DFT results

transition-state theory on rev-vdW-DF2//r2SCAN+rVV10 run on pristine Mo(110), reaction SiMe3(OMe) → C4H11OSi* + H* (by C-H scission; SiMe3(OMe) = methoxytrimethylsilane), surface cell area 1.12 nm², p = 10 Pa (remark: this method missed its lab check on sticking probabilities; with estimated vibrations) finished: activation energy for reaction out of the adsorbed state from the Arrhenius equation at 250 °C = 0.29 eV, log10 of the first-order rate constant for reaction of the adsorbed species, in s⁻¹, at 250 °C = 9.9, log10 of the rate constant of the reverse reaction in s⁻¹ at 250 °C = 1.3, log10 of the reactive sticking probability at 250 °C = -0.6
transition-state theory on r2SCAN+rVV10 run on pristine W(110), reaction Mo(CO)6 → Mo(CO)5* + CO* at a full inhibitor layer of hexanethiol (bound by HexSH → C6H13S* + ½ H2; 6.1 per nm²), less one molecule per cell,, surface cell area 1.48 nm², p = 10 Pa (remark: not checked against measurements; a lower path may exist; from a constrained structure, not a true saddle; the reference layer relaxed to a lower form; the top may be a constrained point on the way into the layer; with estimated vibrations) finished: activation energy for reaction out of the adsorbed state from the Arrhenius equation at 250 °C = 2.89 eV, log10(A / s⁻¹) for the reaction from the adsorbed state at 250 °C = 10.4, log10 of the first-order rate constant for reaction of the adsorbed species, in s⁻¹, at 250 °C = -17.4, log10 of the rate constant of the reverse reaction in s⁻¹ at 250 °C = -25.6, log10 of the reactive sticking probability at 250 °C = -30.2
transition-state theory on optB88-vdW//r2SCAN+rVV10 run on amorphous SiO2 with 4.1 OH per nm², reaction O-H* + MoOCl4 → O-MoOCl3* + HCl at a full inhibitor layer of trimethoxy(propyl)silane (bound by Si(nPr)(OMe)3 + H* → SiC5H13O2* + CH4O; 2.8 per nm²), less one molecule per cell,, 1.45 nm² cell, gas at 10 Pa (remark: not checked against measurements; one patch of a glass that a learned potential made; the slab has a lower form; with estimated vibrations) finished: activation energy for reaction out of the adsorbed state from the Arrhenius equation at 400 °C = 0.73 eV, log10 of the first-order rate constant for reaction of the adsorbed species, in s⁻¹, at 400 °C = 6.3, log10 of the rate constant of the reverse reaction in s⁻¹ at 400 °C = 9.6, activation energy from the local Arrhenius slope for gaseous product desorption at 400 °C = 0.65 eV, base-10 logarithm of the product desorption rate constant in s⁻¹ at 400 °C = 10.8, log10 of the reactive sticking probability at 400 °C = -2.2
transition-state theory on rev-vdW-DF2//r2SCAN+rVV10 run on pristine Co(0001), reaction Ru(tmm)(CO)3 → C7H5O3Ru* + H* (by C-H scission; Ru(tmm)(CO)3 = tricarbonyl(trimethylenemethane)ruthenium) at a full inhibitor layer of butanethiol (bound by BuSH → C4H9S* + ½ H2; 6.1 per nm²), surface cell area 1.47 nm², p = 10 Pa (remark: not checked against measurements; from a constrained structure, not a true saddle; the inhibitors move aside, over an unknown barrier; the top may be a constrained point on the way into the layer; with estimated vibrations) finished: activation energy for reaction out of the adsorbed state from the Arrhenius equation at 250 °C = 6.75 eV, log10 of the first-order rate constant for reaction of the adsorbed species, in s⁻¹, at 250 °C = -52.6, log10 of the reactive sticking probability at 250 °C = -69.0
transition-state theory on r2SCAN+rVV10 run on amorphous InGaZnO4 with 6.9 OH per nm², reaction [C4H9S]* + Ru(EtCp)2 → EtCp* + [C4H9S]Ru(EtCp) (Ru(EtCp)2 = bis(ethylcyclopentadienyl)ruthenium) at a full inhibitor layer of butanethiol (bound by BuSH + OH* → C4H9S* + H2O; 5.2 per nm²), 1.16 nm² cell, gas at 10 Pa (remark: not checked against measurements; from a constrained structure, not a true saddle; one patch of a glass that a learned potential made; the slab has a lower form; with estimated vibrations) finished: activation energy for reaction out of the adsorbed state from the Arrhenius equation at 250 °C = 3.42 eV, log10(A / s⁻¹) for the reaction from the adsorbed state at 250 °C = 12.7, log10 of the first-order rate constant for reaction of the adsorbed species, in s⁻¹, at 250 °C = -20.3, log10 of the reactive sticking probability at 250 °C = -32.9
transition-state theory on r2SCAN+rVV10 run on AlN(0001) with a mixed 3:1 NH₂:NH₃ termination, one group on every top Al atom, reaction Mo(MeCp)(CO)2(NO) → Mo(MeCp)(CO)(NO)* + CO (Mo(MeCp)(CO)2(NO) = dicarbonyl(methylcyclopentadienyl)(nitrosyl)molybdenum), surface cell area 1.00 nm², p = 10 Pa (remark: this method missed its lab check on sticking probabilities; the polar slab has an unscreened field) finished: activation energy for reaction out of the adsorbed state from the Arrhenius equation at 250 °C = 1.69 eV, log10(A / s⁻¹) for the reaction from the adsorbed state at 250 °C = 12.8, log10 of the first-order rate constant for reaction of the adsorbed species, in s⁻¹, at 250 °C = -3.5, log10 of the rate constant of the reverse reaction in s⁻¹ at 250 °C = 6.4, log10 of the reactive sticking probability at 250 °C = -15.5
transition-state theory on r2SCAN+rVV10 run on pristine Ru(0001), reaction Ru(tmm)(CO)3 → C7H5O3Ru* + H* (by C-H scission; Ru(tmm)(CO)3 = tricarbonyl(trimethylenemethane)ruthenium) at a full inhibitor layer of HCOOH (bound by HCOOH → CHO2* + ½ H2; 7.6 per nm²), less one molecule per cell,, surface cell area 1.57 nm², p = 10 Pa (remark: not checked against measurements; an unconfirmed saddle; the inhibitors move aside, over an unknown barrier; with estimated vibrations) finished: activation energy for reaction out of the adsorbed state from the Arrhenius equation at 250 °C = 1.80 eV, log10(A / s⁻¹) for the reaction from the adsorbed state at 250 °C = 13.1, log10 of the first-order rate constant for reaction of the adsorbed species, in s⁻¹, at 250 °C = -4.2, log10 of the rate constant of the reverse reaction in s⁻¹ at 250 °C = 10.7, log10 of the reactive sticking probability at 250 °C = -14.1
transition-state theory on HSE06-D3(BJ)//r2SCAN+rVV10 run on amorphous Si₃N₄ film surface with NH₂ and NH site densities of 4.3 and 4.3 nm⁻², respectively, reaction N-H* + SiMe3(NMe2) → N-SiMe3* + HNMe2 (SiMe3(NMe2) = (dimethylamino)trimethylsilane), surface cell area 1.16 nm², p = 10 Pa (remark: r2SCAN+rVV10 missed its lab check on sticking probabilities; its edge-sharing tetrahedra may be unusually reactive; one patch of a glass that a learned potential made; the slab has a lower form) finished: activation energy for reaction out of the adsorbed state from the Arrhenius equation at 250 °C = 1.34 eV, log10 of the first-order rate constant for reaction of the adsorbed species, in s⁻¹, at 250 °C = -1.5, log10 of the rate constant of the reverse reaction in s⁻¹ at 250 °C = -4.6, log10 of the reactive sticking probability at 250 °C = -13.0
transition-state theory on optB88-vdW//r2SCAN+rVV10 run on Si0.5Ge0.5(100)-(2×1), with one Cl on each dimer atom, reaction Cl* + B2H6 → H* + B2H5Cl, 1.22 nm² cell, gas at 10 Pa (remark: r2SCAN+rVV10 missed its lab check on sticking probabilities; a lower path may exist; one random arrangement of the alloy) finished: activation energy for reaction out of the adsorbed state from the Arrhenius equation at 250 °C = 1.64 eV, log10 of the first-order rate constant for reaction of the adsorbed species, in s⁻¹, at 250 °C = -4.8, log10 of the rate constant of the reverse reaction in s⁻¹ at 250 °C = 0.6, log10 of the reactive sticking probability at 250 °C = -17.5
transition-state theory on optB88-vdW//r2SCAN+rVV10 run on amorphous MoO3 with 4.1 OH per nm² (a model of molybdenum's native oxide), reaction O-H* + Ru(chd)(CO)3 → O-Ru(CO)3(chd·H)* (Ru(chd)(CO)3 = tricarbonyl(1,3-cyclohexadiene)ruthenium), 1.46 nm² cell, gas at 10 Pa (remark: r2SCAN+rVV10 missed its lab check on sticking probabilities; an electron probably moves on adsorption; one patch of a glass that a learned potential made; with estimated vibrations) finished: activation energy for reaction out of the adsorbed state from the Arrhenius equation at 250 °C = 0.97 eV, log10 of the first-order rate constant for reaction of the adsorbed species, in s⁻¹, at 250 °C = 3.2, log10 of the forward turnover frequency in s⁻¹ at 250 °C, neglecting the reverse reaction = -0.1
transition-state theory on HSE06-D3(BJ)//r2SCAN+rVV10 run on amorphous Al2O3 with 7.2 OH per nm², reaction O-H* + MoF6 → O-MoF5* + HF at a full inhibitor layer of acetic acid (bound by AcOH + OH* → C2H3O2* + H2O; 5.4 per nm²), less one molecule per cell,, 1.11 nm² cell, gas at 10 Pa (remark: not checked against measurements; one patch of a glass that a learned potential made; the reference layer relaxed to a lower form; the slab has a lower form; with estimated vibrations) finished: activation energy for reaction out of the adsorbed state from the Arrhenius equation at 400 °C = 1.86 eV, log10 of the first-order rate constant for reaction of the adsorbed species, in s⁻¹, at 400 °C = -3.7, log10 of the rate constant of the reverse reaction in s⁻¹ at 400 °C = 0.6, log10 of the reactive sticking probability at 400 °C = -16.1
transition-state theory on optB88-vdW//r2SCAN+rVV10 run on bare NiSi(010) surface, indexed in Pnma with b as the shortest axis, reaction [C4H9S]* + HfCl4 → Cl* + [C4H9S]HfCl3 at a full inhibitor layer of butanethiol (bound by BuSH → C4H9S* + H*; 4.4 per nm²), less one molecule per cell,, surface cell area 1.13 nm², p = 10 Pa (remark: not checked against measurements; from a constrained structure, not a true saddle; the reference layer relaxed to a lower form; the slab has a lower form; with estimated vibrations) finished: activation energy for reaction out of the adsorbed state from the Arrhenius equation at 250 °C = 0.61 eV, log10 of the first-order rate constant for reaction of the adsorbed species, in s⁻¹, at 250 °C = 7.2, log10 of the reactive sticking probability at 250 °C = -8.1
transition-state theory on optB88-vdW//r2SCAN+rVV10 run on wurtzite-type CoO(0001) surface with a bridging OH coverage of 5.7 nm⁻² (model of the native oxide of Co), reaction Ru(EtCp)2 → C14H17Ru* + H* (by C-H scission; Ru(EtCp)2 = bis(ethylcyclopentadienyl)ruthenium) at a full inhibitor layer of butanethiol (bound by BuSH + OH* → C4H9S* + H2O; 5.7 per nm²), surface cell area 1.40 nm², p = 10 Pa (remark: not checked against measurements; from a constrained structure, not a true saddle; this method nearly closes the oxide's gap; with estimated vibrations) finished: activation energy for reaction out of the adsorbed state from the Arrhenius equation at 250 °C = 6.63 eV, log10 of the first-order rate constant for reaction of the adsorbed species, in s⁻¹, at 250 °C = -50.7, log10 of the reactive sticking probability at 250 °C = -63.4
transition-state theory on optB88-vdW//r2SCAN+rVV10 run on clean TiN(100), reaction [C5H4N]* + Ru(EtCp)(dmpd) → dmpd* + [C5H4N]Ru(EtCp)* (Ru(EtCp)(dmpd) = (2,4-dimethylpentadienyl)(ethylcyclopentadienyl)ruthenium) at a full inhibitor layer of pyridine (bound by pyridine → C5H4N* + ½ H2; 4.5 per nm²), surface cell area 1.78 nm², p = 10 Pa (remark: not checked against measurements; from a constrained structure, not a true saddle; with estimated vibrations) finished: activation energy for reaction out of the adsorbed state from the Arrhenius equation at 250 °C = 7.31 eV, log10 of the first-order rate constant for reaction of the adsorbed species, in s⁻¹, at 250 °C = -56.8, log10 of the reactive sticking probability at 250 °C = -69.1
transition-state theory on ωB97M-V//r2SCAN+rVV10 run on amorphous HfO2 with 6.7 OH per nm², reaction [C2H3O2]* + Ru(tmm)(CO)3 → [C2H3O2]Ru(tmm)(CO)2* + CO (Ru(tmm)(CO)3 = tricarbonyl(trimethylenemethane)ruthenium) at a full inhibitor layer of acetic acid (bound by AcOH + OH* → C2H3O2* + H2O; 6.7 per nm²), 1.19 nm² cell, gas at 10 Pa (remark: not checked against measurements; an unconfirmed saddle; one patch of a glass that a learned potential made; with estimated vibrations) finished: activation energy for reaction out of the adsorbed state from the Arrhenius equation at 250 °C = 1.87 eV, log10 of the first-order rate constant for reaction of the adsorbed species, in s⁻¹, at 250 °C = -4.8, log10 of the rate constant of the reverse reaction in s⁻¹ at 250 °C = 4.3, log10 of the reactive sticking probability at 250 °C = -16.7
transition-state theory on HSE06-D3(BJ)//r2SCAN+rVV10 run on Cu₂O(100) with a bridging OH density of 5.6 nm⁻², as a model of the native oxide on Cu, reaction OH* + BuSH → SBu* + H2O (BuSH = butanethiol), surface cell area 1.43 nm², p = 10 Pa (remark: r2SCAN+rVV10 missed its lab check on sticking probabilities) finished: activation energy for reaction out of the adsorbed state from the Arrhenius equation at 250 °C = 0.61 eV, log10 of the first-order rate constant for reaction of the adsorbed species, in s⁻¹, at 250 °C = 6.6, log10 of the rate constant of the reverse reaction in s⁻¹ at 250 °C = 7.9, log10 of the reactive sticking probability at 250 °C = -3.4
transition-state theory on r2SCAN+rVV10 run on amorphous Ta2O5 with 4.7 OH per nm², reaction O-H* + Ru(tmm)(CO)3 → O-Ru(CO)3(tmm·H)* (Ru(tmm)(CO)3 = tricarbonyl(trimethylenemethane)ruthenium) at a full inhibitor layer of trimethoxy(propyl)silane (bound by Si(nPr)(OMe)3 + H* → SiC5H13O2* + CH4O; 1.6 per nm²), less one molecule per cell,, 1.27 nm² cell, gas at 10 Pa (remark: not checked against measurements; one patch of a glass that a learned potential made; the slab has a lower form; with estimated vibrations) finished: activation energy for reaction out of the adsorbed state from the Arrhenius equation at 250 °C = 1.08 eV, log10(A / s⁻¹) for the reaction from the adsorbed state at 250 °C = 12.8, log10 of the first-order rate constant for reaction of the adsorbed species, in s⁻¹, at 250 °C = 2.4, log10 of the rate constant of the reverse reaction in s⁻¹ at 250 °C = 0.6, log10 of the forward turnover frequency in s⁻¹ at 250 °C, neglecting the reverse reaction = -5.2
transition-state theory on HSE06-D3(BJ)//r2SCAN+rVV10 run on hydroxylated m-ZrO₂(-111), bridging OH coverage 4.5 nm⁻², reaction O-H* + Hf(NMe2)4 → O-Hf(NMe2)3* + HNMe2 (Hf(NMe2)4 = tetrakis(dimethylamido)hafnium) at a full inhibitor layer of butanethiol (bound by BuSH + OH* → C4H9S* + H2O; 3.0 per nm²), less one molecule per cell,, surface cell area 1.33 nm², p = 10 Pa (remark: not checked against measurements; an unconfirmed saddle; with estimated vibrations) finished: activation energy for reaction out of the adsorbed state from the Arrhenius equation at 250 °C = 0.69 eV, log10 of the first-order rate constant for reaction of the adsorbed species, in s⁻¹, at 250 °C = 6.5, log10 of the rate constant of the reverse reaction in s⁻¹ at 250 °C = 10.1, log10 of the reactive sticking probability at 250 °C = -3.9
transition-state theory on r2SCAN+rVV10 run on bare C54-TiSi2(001), reaction [C6H6N]* + HfCl4 → Cl* + [C6H6N]HfCl3 at a full inhibitor layer of aniline (bound by aniline → C6H6N* + H*; 4.5 per nm²), less one molecule per cell,, 1.57 nm² cell, gas at 10 Pa (remark: not checked against measurements; from a constrained structure, not a true saddle; the products lie above the transition state; the slab has a lower form; with estimated vibrations) finished: activation energy for reaction out of the adsorbed state from the Arrhenius equation at 250 °C = 0.57 eV, log10(A / s⁻¹) for the reaction from the adsorbed state at 250 °C = 13.1, log10 of the first-order rate constant for reaction of the adsorbed species, in s⁻¹, at 250 °C = 7.6, log10 of the reactive sticking probability at 250 °C = -3.9
transition-state theory on rev-vdW-DF2//r2SCAN+rVV10 run on a-WO₃ surface (4.1 OH nm⁻²) representing the native oxide of tungsten, reaction O-H* + Ru(EtCp)2 → O-Ru(EtCp)* + EtCpH (Ru(EtCp)2 = bis(ethylcyclopentadienyl)ruthenium) at a full inhibitor layer of acetic acid (bound by AcOH + OH* → C2H3O2* + H2O; 3.4 per nm²), surface cell area 1.46 nm², p = 10 Pa (remark: not checked against measurements; from a constrained structure, not a true saddle; one patch of a glass that a learned potential made; with estimated vibrations) finished: activation energy for reaction out of the adsorbed state from the Arrhenius equation at 250 °C = 2.96 eV, log10 of the first-order rate constant for reaction of the adsorbed species, in s⁻¹, at 250 °C = -15.4, log10 of the rate constant of the reverse reaction in s⁻¹ at 250 °C = -0.9, log10 of the reactive sticking probability at 250 °C = -27.1